First-principles data

HSE06 hybrid DFT gives vacancy-ordered double perovskite Rb2SeBr6 (Fm-3m) a computed energy band gap of 2.67 eV.

HSE06 hybrid DFT predicts that ordered SrMgZn₀.₅Hg₁.₅Si₂ (P1) (Cm site ordering, fraction of unlike pairs = 39%) has a near-Fermi-level density of states (DOS, window half-width ≈ 0.4 eV) of 0.128 states/eV per atom.

WC gives AgCrRh₂ (P4/mmm) a near-Fermi-level density of states (DOS, window half-width ≈ 0.2 eV) of 1.036 states/eV per atom and an average band velocity magnitude at EF of 4.009 10⁵ m/s.

Stillinger-Weber (force field) predicts that β-HgS (F-43m) (-3.6% uniaxial strain along [111], other dimensions held) has an E_strained − E_unstrained of 11.23 meV atom⁻¹ and a uniaxial stress σ (positive in tension) of -4.025 GPa.

PBEsol+SOC gives BaCo2Ge (P63/mmc) (at 6 GPa) a near-Fermi-level density of states (DOS, window half-width ≈ 0.2 eV) of 1.237 states/eV per atom, a largest on-site spin moment of 0.633 μB and a largest magnitude of the atomic orbital moment μL of 0.029 μB.

AM05 gives VRuFePt (Pmmm) (remark: doubtful) a near-Fermi-level density of states (DOS, window half-width ≈ 0.2 eV) of 0.895 states/eV per atom, an average band velocity magnitude at EF of 3.328 10⁵ m/s, an electron spin polarization in an energy window around EF of -12.43 % and a largest on-site spin moment of 2.391 μB.

r2SCAN meta-GGA gives Zr4CoSi4 (C2/m) a crystal density of 5.957 g/cm³, a mean nearest-neighbor separation of 2.520 Å, a lattice parameter along the a axis of 9.852 Å, a b-axis length of 3.727 Å, a cell length c of 8.586 Å and an angle β between the conventional lattice vectors a and c of 108.5 deg.

SCAN predicts that a 2D slab of SnGeS₃ (biaxial in-plane strain ε = +3%) has an ionization potential (IP) of 6.13 eV.